According to rev-vdW-DF2//r²SCAN+rVV10, the reaction O-H* + Co(acac)3 → O-Co(acac)2* + Hacac (first ligand exchange) on α-cristobalite SiO₂(101) surface with a single-silanol density of 4.9 nm⁻² (1.63 nm² cell) (remark: r2SCAN+rVV10 missed its lab check on barriers; a structure isn't fully relaxed; its electronic state is in doubt; the saddle may be that of another motion) has an activation barrier (from the adsorbed state) of 1.41 eV, a transition-state energy (relative to the separated reactants) of 0.19 eV and a reverse barrier (from the adsorbed products) of 1.11 eV. According to r²SCAN, an O atom (bonded to 1 In and 3 Zn; 2.81 Å from the defect) at an O vacancy holding two H (charge 0; as two H on metals; the missing O was bonded to 3 In and 1 Zn; nearest metals In at 2.0 Å, In at 2.1 Å, Zn at 2.5 Å, In at 2.6 Å and Zn at 3.2 Å) in amorphous In-Ga-Zn oxide (In:Ga:Zn = 2:1:3) (remark: not checked against measurements; a learned potential made the glass; with the core hole its sign may differ) has an initial-state O 1s binding-energy shift (relative to its element's mean in the defect-free film) of 0.32 eV and an initial-state O 1s binding-energy shift (relative to the same atom without the defect) of -0.21 eV. According to r²SCAN+rVV10, an m-ZrO₂ (1̄11) slab in vacuum (P21/c, 6 cation layers) (bare, doped with 2 N for O and 1 O vacancy per 44 Å² cell, dopants in the outermost cation layer) (remark: not checked against measurements) has a mean change on doping in the bond vectors of cation layer 1 (counted from the face near the dopants) of 0.41 Å, a mean change on doping in the bond vectors of cation layer 2 (counted from the face near the dopants) of 0.07 Å, a mean change on doping in the bond vectors of cation layer 3 (counted from the face near the dopants) of 0.02 Å, a mean change on doping in the bond vectors of cation layer 4 (counted from the face near the dopants) of 0.01 Å, a mean change on doping in the bond vectors of cation layer 5 (counted from the face near the dopants) of 0.00 Å and a mean change on doping in the bond vectors of cation layer 6 (counted from the face near the dopants) of 0.01 Å. According to TASK on r²SCAN geometries, GaSb (F-43m) with a substitutional tellurium concentration of 1.1×10²¹ cm⁻³ (6.25% of the antimony sublattice) (periodic array of neutral dopants, at the undoped r2SCAN+rVV10 lattice, no spin-orbit coupling) (remark: not checked against measurements) has a band velocity relative to the undoped band's (corrected for the array's band folding, at the Fermi surface) of 0.98, a spectral weight kept by the unfolded band (at the Fermi surface) of 91 %, a share of the band on Te (at the Fermi surface) of 5.9 % and a share of the band on the replaced atom before doping (at the Fermi surface) of 3.3 %. According to r²SCAN on HSE06 geometries, Ir on Si's site in beta-Si3N4 (P63/m) (charge -2, spin 1/2, about C1 symmetry, nucleus: Si with 4 N at 1.64 to 1.76 Å, 3.12 Å from the atom with the most spin) (remark: the ground state is unsure; the isotropic part lacks core polarization) has an isotropic ²⁹Si hyperfine coupling a of 7.80 MHz and an axial ²⁹Si hyperfine coupling b (A∥ = a + 2b) of -1.26 MHz. According to HISS, the Cᵢ-Al(Si) associate in diamond cubic silicon (Fd3̄m, cubic) (net spin 1 μB at charge 0 and 0 μB at charge -1, in a metastable form at charge -1) (remark: such values missed their lab check) has an emission width at 0 K (hole capture at charge -1) of 0.16 eV. At the r²SCAN+rVV10 on r²SCAN geometries level, (101̄0) cleavage with Ru replacing Ta atoms at the fracture plane in tantalum mononitride (P6̄m2, hexagonal) (WC-type structure, 2.95 Ru per nm² or 1 per 4 primitive cells of the plane, neutral cell, cut between atomic planes 1.70 Å apart, with N outermost on one side and Ta on the other) (remark: not checked against measurements; r2SCAN probably overstates the clean faces' magnetism) shows a change in the rigid work of separation per Ru atom (from the pure crystal's) of -2.85 eV, a peak traction (in rigid separation, estimated at r2SCAN's peak opening) of 53.2 GPa and a relative change in the peak traction (from the pure crystal's, estimated at r2SCAN's peak opening) of -18.1 %. According to ωB97X-D3(BJ), the transition state of the gas-phase abstraction Zn(C2H5)2 + NH2 → Zn(CH3CH)(C2H5) + NH3 (doublet path) has a C-H distance (breaking bond) of 1.26 Å, a C-H Mayer bond order (breaking bond) of 0.58, a N-H distance (forming bond) of 1.36 Å and a N-H Mayer bond order (forming bond) of 0.46.